Computed values

zinc-blende SiGe (F-43m), S on Si's site, an ordered alloy, charge +2, Td symmetry | HSE06 at r2SCAN's lattice | average distance between the defect S and its 4 neighbouring Ge atoms in a supercell of 64 lattice sites sampled at a single k-point: 2.510 Å
TiCl₂ + Br⁺ + 2e⁻ channel in the electron ionization of gas-phase TiCl₂Br | CCSD(T)//ωB97X-D3(BJ) (remark: not checked against measurements) | minimum energy thermochemically required for the reaction at 0 K: 15.55 eV
bixbyite In2O3 (Ia-3) | PBEsol (partly with r2SCAN force constants) + Boltzmann transport (3- and 4-phonon and isotope scattering) (remark: not checked against measurements) | κ_ph at 300 K for a 20 nm phonon-boundary scattering length: 3.64 W m⁻¹ K⁻¹ | κ_ph at 300 K for a 100 nm phonon-boundary scattering length: 6.13 W m⁻¹ K⁻¹ | κ_ph at 300 K for a 1000 nm phonon-boundary scattering length: 10.3 W m⁻¹ K⁻¹
wurtzite GaN (P63mc), K on Ga's site, net spin 0 μB at charge +2 and 1 μB at charge +1 | HISS (remark: the spin is unsure; may be a broken-symmetry spin state; such values missed their lab check) | lattice relaxation energy in charge state +2, starting from the relaxed structure of charge state +1: 0.75 eV | Huang-Rhys parameter for charge state +2, from the relaxed geometry of charge state +1: 22 | accepting-mode phonon energy ħΩ for charge state +2, along the +2/+1 configuration coordinate: 30 meV | lattice relaxation energy in charge state +1, starting from the relaxed structure of charge state +2: 0.77 eV | Huang-Rhys parameter for charge state +1, from the relaxed geometry of charge state +2: 21 | accepting-mode phonon energy ħΩ for charge state +1, along the +2/+1 configuration coordinate: 32 meV
(N₂)_i in low-density a-InGaZnO₄ (ρ = 5.24 g cm⁻³), void-adjacent site where it sits as molecular N₂ in charge state 0, one N bonded to Zn at 2.26 Å and the other to no metal, E_F at the CBM, relative to N₂ gas | r²SCAN (remark: a learned potential made the glass; not checked against measurements; without dispersion; one site in one model) | defect formation energy E^f[X^q] for q = 0: -0.08 eV
4H-silicon carbide (P6₃mc), Ge–O defect pair (Ge_Si–O_C), 4H, q = 0, C1 defect symmetry | HSE06 at r2SCAN's lattice | interatomic distance d_O–Si from the defect O, averaged over 2 adjacent Si atoms: 1.672 Å
silicon, Au–Sb defect pair (Au_Si–Sb_Si), spin magnetic moments of 1 and 2 μB in charge states +1 and 0, respectively | HSE06 + one-dimensional multiphonon theory (remark: the spin is unsure; from an extrapolated curve; such values missed their lab check badly, and real capture can be far faster) | hole capture cross-section σ_p at 300 K via direct multiphonon emission, defect charge q = 0 before capture: 3.7e-15 cm² | hole capture cross-section σ_p at 150 K via direct multiphonon emission, defect charge q = 0 before capture: 1e-15 cm² | hole capture cross-section σ_p at 450 K via direct multiphonon emission, defect charge q = 0 before capture: 6.2e-15 cm² | C_p (300 K, direct multiphonon capture, defect charge q = 0 before capture): 5.8e-08 cm³/s | activation energy of the hole capture cross section near 300 K for charge state 0: 0.04 eV
alpha-aluminium oxide, Hf-for-Al substitution (Hf_Al), charge 0, spin 1/2, about C3 symmetry, nucleus: Hf with 6 O at 2.02 to 2.17 Å, part of the defect and with the most spin | DD-PBE0 on HSE06 geometries (remark: hardly checked against measurements for such a metal; the orbital term is left out, and may be large; the isotropic part lacks core polarization) | isotropic component of the ¹⁷⁷Hf hyperfine tensor: 68.3 MHz | b(¹⁷⁷Hf) in A∥ = a + 2b: 18.3 MHz
gaseous CH3C(CH3)2CH3, p = 10 Pa, p(N₂) = 100 Pa | unimolecular rate theory on CCSD(T)//PBE0-D3(BJ) (remark: the same calculation in ωB97M-V missed its lab check on main-group rates) | upper-limit log10 k_tot (k_tot in s⁻¹), single-step unimolecular dissociation, all channels, 100 °C: -30.5 | upper-limit log10 k_tot (k_tot in s⁻¹), single-step unimolecular dissociation, all channels, 200 °C: -19.7 | upper-limit log10 k_tot (k_tot in s⁻¹), single-step unimolecular dissociation, all channels, 300 °C: -12.7 | upper-limit log10 k_tot (k_tot in s⁻¹), single-step unimolecular dissociation, all channels, 400 °C: -7.7 | lower bound on the temperature at which the total one-step unimolecular decomposition rate reaches 0.01 s⁻¹: 575 °C
one Cl atom on free-standing monolayer h-BN with a divacancy | transition-state theory on RPBE-D3(0) on r2SCAN+rVV10 geometries (remark: not checked against measurements; bonds of the sheet break open; only between two bound sites, not for getting free; leaving the opening costs more; rough, by a factor of ten or more; no tunnelling) | log10 k (k in s⁻¹) for crossing the sheet's penetration barrier at 25 °C, starting from the landing site: -4.7 | log10 k (k in s⁻¹) for crossing the sheet's penetration barrier at 400 °C, starting from the landing site: 4.9
aqueous oxidation of the Si-As bond of SiH2(OH)-AsH2 (a cluster model of arsenic-doped silicon) by H2O2, reactants plus 3 explicit H2O, etchant conc. 1 M, multistep oxidative route | DLPNO-CCSD(T)/CBS//B3LYP-D4 plus ωB97M-V/SMD solvation (remark: this method missed its lab check) | maximum Gibbs energy rise from the reactants or any minimum to a later transition state at 25 °C: 104.3 kJ mol⁻¹ | log10 of the Eyring rate constant per bond (s⁻¹) at 25 °C and 1 M etchant: -5.5
RuO(C₆H₆)* → RuO* + C₆H₆* on Ru(101̄1) | harmonic transition-state theory on r2SCAN+rVV10//rev-vdW-DF2 (remark: the same calculation in rev-vdW-DF2 missed its lab check on barriers; close to its periodic image, so may depend on the cell's size) | 200 °C forward rate constant, log10(k/s⁻¹): 11.2 | 300 °C forward rate constant, log10(k/s⁻¹): 11.4 | 400 °C forward rate constant, log10(k/s⁻¹): 11.5 | log10 of the backward rate constant in site⁻¹ s⁻¹ at 300 °C and unit coverages: 7.8
In-Ga-Zn oxide (amorphous, 10:1:1 metal atomic ratio), O atom (bonded to 3 In; to 4 In without the defect; 2.74 Å from the defect) at interstitial H (charge -1; as a hydroxyl; nearest metals In at 2.4 Å, In at 2.5 Å, In at 2.6 Å, In at 2.9 Å and In at 3.1 Å) | r²SCAN (remark: not checked against measurements; a learned potential made the glass; it may ionize in a larger cell; metals trap two of the electrons, and in HSE06 such forms are almost never as stable as charge +1; without the cell's charged background, about 0.2 eV higher per unit of positive charge; with the core hole its sign may differ) | initial-state chemical shift of the O 1s binding energy from its mean in the defect-free film: -0.82 eV | initial-state O 1s core-level binding energy shift relative to the same atom in the defect-free structure: -0.65 eV
Al(C₂H₅)I₂ adsorbed on Al₃Sc(111) exposing both Al and Sc atoms | r2SCAN+rVV10//rev-vdW-DF2 (remark: the same calculation in rev-vdW-DF2 missed its lab check; some starts fell apart, so it may be short-lived) | adsorbate binding energy (negative = attractive): -2.41 eV | formation energy w.r.t. Al(s) + CH₄(g) + HI(g) + H₂(g): -2.87 eV
aluminum nitride, Mo-for-Al substitution (Mo_Al), within the relaxation time approximation at 300 K, 1 × 10^20 defects per cm^3, each with charge +1 and 2 unpaired electrons, no scattering by free carriers | PBEsol (partly with r2SCAN force constants) + T-matrix and Boltzmann transport (remark: the same calculation in r2SCAN missed its lab check on dopants that give free carriers; the defect's scattering is probably a little low; leaves out scattering by the defect's spin or reorientation) | phonon frequency f_50 at 50% of the accumulated κ_ph: 5.8 THz | phonon mean free path at 50% cumulative thermal conductivity: 73 nm
silicon-rich a-SiN:H ([H] = 13 at.%, cell composition Si₅₂N₅₆H₁₆), one H2O molecule | transition-state theory on PBE0-D3(BJ) on r2SCAN+rVV10 geometries (remark: not checked against measurements; the glass is a bond-switching model; for the intact gas, which may also react with the glass; may be too low, as a cell with no path isn't counted; uncertain by an order of magnitude or more; a real film may be far more permeable) | log10 of the permeability in mol/(m s Pa) (dilute gas, 200 °C, median from one cell): -61.4 | log10 of the permeability in mol/(m s Pa) (dilute gas, 400 °C, median from one cell): -48.1